CSi (P63mc), Cu_Si at an a-type edge threading dislocation, 4H form, slip vector 1/3⟨11-20⟩ on (1-100), line sense along [0001], best core structure found by energy, defect repeat distance along the line 10.1 Å by dielectric-dependent r²SCAN hybrid on r²SCAN geometries (remark: the same calculation in r2SCAN missed its lab check in Si; may not be converged with the cell's size; a better reconstructed core would probably bind less) → binding energy to the dislocation (positive if they attract, charge -1) 3.04 eV